## Nb4 Zr1 [C2/m]
r2SCAN meta-GGA results
imaginary part of the interband dielectric function at 3 eV: 17
imaginary part of the interband dielectric function at 5 eV: 17

## Pd4Pt3P2 [P-1]
r2SCAN meta-GGA results
imaginary part of the interband dielectric function at 3 eV: 12
imaginary part of the interband dielectric function at 5 eV: 7.6

## Sc2ZrNi4Ge4 [Immm]
r2SCAN meta-GGA results
imaginary part of the interband dielectric function at 3 eV: 13
imaginary part of the interband dielectric function at 5 eV: 9.7

## BaTl2 [P63/mmc]
r2SCAN meta-GGA results
imaginary part of the interband dielectric function at 3 eV: 13
imaginary part of the interband dielectric function at 5 eV: 3.9

## Hf2 N4 Sc1 Y1 [Imma]
r2SCAN meta-GGA results
imaginary part of the interband dielectric function at 0.5 eV: 13
imaginary part of the interband dielectric function at 0.75 eV: 4.2
imaginary part of the interband dielectric function at 1 eV: 2.0
imaginary part of the interband dielectric function at 1.25 eV: 1.1
imaginary part of the interband dielectric function at 1.5 eV: 0.71
imaginary part of the interband dielectric function at 2 eV: 0.36

## La1 Pd1 Si2 Zn1 [I-4m2]
r2SCAN meta-GGA results
imaginary part of the interband dielectric function at 3 eV: 16
imaginary part of the interband dielectric function at 5 eV: 8.9

## La1 Ru6 Sc5 [Immm]
r2SCAN meta-GGA results
imaginary part of the interband dielectric function at 0.5 eV: 97
imaginary part of the interband dielectric function at 0.75 eV: 77
imaginary part of the interband dielectric function at 1 eV: 41
imaginary part of the interband dielectric function at 1.25 eV: 25
imaginary part of the interband dielectric function at 1.5 eV: 16
imaginary part of the interband dielectric function at 2 eV: 16

## Ga1 Mg14 Y1 [P-6m2]
r2SCAN meta-GGA results
imaginary part of the interband dielectric function at 3 eV: 5.3
imaginary part of the interband dielectric function at 5 eV: 1.2

## YIr2In5 [Immm]
r2SCAN meta-GGA results
imaginary part of the interband dielectric function at 3 eV: 14
imaginary part of the interband dielectric function at 5 eV: 9.3

## Bi1 La3 N1 [Pm-3m]
r2SCAN+rVV10 results
imaginary part of the interband dielectric function at 0.5 eV: 21
imaginary part of the interband dielectric function at 0.75 eV: 36
imaginary part of the interband dielectric function at 1 eV: 17
imaginary part of the interband dielectric function at 1.25 eV: 12
imaginary part of the interband dielectric function at 1.5 eV: 11
imaginary part of the interband dielectric function at 2 eV: 7.7

## Ga2 Sr2 Zn15 [R-3m]
r2SCAN meta-GGA results
imaginary part of the interband dielectric function at 3 eV: 13
imaginary part of the interband dielectric function at 5 eV: 3.5

## In2 Ni1 Y1 [Cmcm]
r2SCAN meta-GGA results
imaginary part of the interband dielectric function at 3 eV: 15
imaginary part of the interband dielectric function at 5 eV: 8.3

## P2 Pt7 Sc1 [I4/mmm]
r2SCAN meta-GGA results
imaginary part of the interband dielectric function at 3 eV: 18
imaginary part of the interband dielectric function at 5 eV: 10

## Sn4 Zn1 [I4/mmm]
r2SCAN meta-GGA results
imaginary part of the interband dielectric function at 3 eV: 5.7
imaginary part of the interband dielectric function at 5 eV: 4.2

## gersdorffite-P213 (nickel arsenic sulfide)
r2SCAN meta-GGA results
imaginary part of the interband dielectric function at 0.5 eV: 57
imaginary part of the interband dielectric function at 0.75 eV: 19
imaginary part of the interband dielectric function at 1 eV: 18
imaginary part of the interband dielectric function at 1.25 eV: 21
imaginary part of the interband dielectric function at 1.5 eV: 20
imaginary part of the interband dielectric function at 2 eV: 14

## Sr2CuOsO6 [I4/m]
r2SCAN+U results
imaginary part of the interband dielectric function at 0.5 eV: 2.6
imaginary part of the interband dielectric function at 0.75 eV: 0.35
imaginary part of the interband dielectric function at 1 eV: 0.57
imaginary part of the interband dielectric function at 1.25 eV: 2.4
imaginary part of the interband dielectric function at 1.5 eV: 1.2
imaginary part of the interband dielectric function at 2 eV: 0.85

## Mo6 S8 Sb1 [R-3]
r2SCAN meta-GGA results
imaginary part of the interband dielectric function at 0.5 eV: 20
imaginary part of the interband dielectric function at 0.75 eV: 33
imaginary part of the interband dielectric function at 1 eV: 21
imaginary part of the interband dielectric function at 1.25 eV: 15
imaginary part of the interband dielectric function at 1.5 eV: 9.3
imaginary part of the interband dielectric function at 2 eV: 11

## YSc2Ga9 [P4/mmm]
r2SCAN meta-GGA results
imaginary part of the interband dielectric function at 3 eV: 14
imaginary part of the interband dielectric function at 5 eV: 8.8

## Ir2 Si2 Th1 [P4/nmm]
r2SCAN meta-GGA results
imaginary part of the interband dielectric function at 0.5 eV: 34
imaginary part of the interband dielectric function at 0.75 eV: 22
imaginary part of the interband dielectric function at 1 eV: 21
imaginary part of the interband dielectric function at 1.25 eV: 20
imaginary part of the interband dielectric function at 1.5 eV: 19
imaginary part of the interband dielectric function at 2 eV: 14

## In1 La1 Sr1 [P3m1]
r2SCAN meta-GGA results
imaginary part of the interband dielectric function at 0.5 eV: 54
imaginary part of the interband dielectric function at 0.75 eV: 51
imaginary part of the interband dielectric function at 1 eV: 34
imaginary part of the interband dielectric function at 1.25 eV: 27
imaginary part of the interband dielectric function at 1.5 eV: 25
imaginary part of the interband dielectric function at 2 eV: 15

## B1 Ir1 Mg1 Pd2 [P4/mmm]
r2SCAN meta-GGA results
imaginary part of the interband dielectric function at 0.5 eV: 29
imaginary part of the interband dielectric function at 0.75 eV: 35
imaginary part of the interband dielectric function at 1 eV: 45
imaginary part of the interband dielectric function at 1.25 eV: 37
imaginary part of the interband dielectric function at 1.5 eV: 37
imaginary part of the interband dielectric function at 2 eV: 28

## In1 Ir2 Ta2 [P4/mbm]
r2SCAN meta-GGA results
imaginary part of the interband dielectric function at 3 eV: 19
imaginary part of the interband dielectric function at 5 eV: 14

## Pt3 W1 Zn2 [P4/mmm]
r2SCAN meta-GGA results
imaginary part of the interband dielectric function at 0.5 eV: 44
imaginary part of the interband dielectric function at 0.75 eV: 35
imaginary part of the interband dielectric function at 1 eV: 32
imaginary part of the interband dielectric function at 1.25 eV: 30
imaginary part of the interband dielectric function at 1.5 eV: 32
imaginary part of the interband dielectric function at 2 eV: 23

## La5Al4 [C2/m]
r2SCAN meta-GGA results
imaginary part of the interband dielectric function at 3 eV: 11
imaginary part of the interband dielectric function at 5 eV: 6.5

## W3NiRh4 [I4/mmm]
r2SCAN meta-GGA results
imaginary part of the interband dielectric function at 0.5 eV: 82
imaginary part of the interband dielectric function at 0.75 eV: 52
imaginary part of the interband dielectric function at 1 eV: 53
imaginary part of the interband dielectric function at 1.25 eV: 52
imaginary part of the interband dielectric function at 1.5 eV: 41
imaginary part of the interband dielectric function at 2 eV: 41

## Ni4 Sc2 Si4 Y1 [Immm]
r2SCAN meta-GGA results
imaginary part of the interband dielectric function at 0.5 eV: 24
imaginary part of the interband dielectric function at 0.75 eV: 17
imaginary part of the interband dielectric function at 1 eV: 16
imaginary part of the interband dielectric function at 1.25 eV: 24
imaginary part of the interband dielectric function at 1.5 eV: 20
imaginary part of the interband dielectric function at 2 eV: 19

## YAu [Cmcm]
r2SCAN meta-GGA results
imaginary part of the interband dielectric function at 0.5 eV: 69
imaginary part of the interband dielectric function at 0.75 eV: 52
imaginary part of the interband dielectric function at 1 eV: 41
imaginary part of the interband dielectric function at 1.25 eV: 33
imaginary part of the interband dielectric function at 1.5 eV: 20
imaginary part of the interband dielectric function at 2 eV: 12

## In1 Pt2 Sc6 [Immm]
r2SCAN meta-GGA results
imaginary part of the interband dielectric function at 0.5 eV: 54
imaginary part of the interband dielectric function at 0.75 eV: 38
imaginary part of the interband dielectric function at 1 eV: 39
imaginary part of the interband dielectric function at 1.25 eV: 34
imaginary part of the interband dielectric function at 1.5 eV: 27
imaginary part of the interband dielectric function at 2 eV: 16

## Fe1 Ta2 W1 [P4/mmm]
r2SCAN meta-GGA results
imaginary part of the interband dielectric function at 0.5 eV: 53
imaginary part of the interband dielectric function at 0.75 eV: 42
imaginary part of the interband dielectric function at 1 eV: 38
imaginary part of the interband dielectric function at 1.25 eV: 29
imaginary part of the interband dielectric function at 1.5 eV: 23
imaginary part of the interband dielectric function at 2 eV: 27

## Ag2 Ge2 La1 Sr1 [P-3m1]
r2SCAN meta-GGA results
imaginary part of the interband dielectric function at 3 eV: 7.9
imaginary part of the interband dielectric function at 5 eV: 6.9

## Fe1 Ta3 [P4/mmm]
r2SCAN meta-GGA results
imaginary part of the interband dielectric function at 0.5 eV: 93
imaginary part of the interband dielectric function at 0.75 eV: 60
imaginary part of the interband dielectric function at 1 eV: 41
imaginary part of the interband dielectric function at 1.25 eV: 38
imaginary part of the interband dielectric function at 1.5 eV: 32
imaginary part of the interband dielectric function at 2 eV: 21

## rock-salt neodymium monoselenide
r2SCAN+rVV10 results
imaginary part of the interband dielectric function at 0.5 eV: 2.2
imaginary part of the interband dielectric function at 0.75 eV: 1.2
imaginary part of the interband dielectric function at 1 eV: 1.1
imaginary part of the interband dielectric function at 1.25 eV: 1.1
imaginary part of the interband dielectric function at 1.5 eV: 1.1
imaginary part of the interband dielectric function at 2 eV: 1.1